Simulation summary

We ran GGA-PBE on Hf5TaC4 (P3m1) (on the lattice of Ti5TaC4) and found that its mean density of states in a window of roughly ±0.2 eV centred on EF is 0.388 states/eV per atom.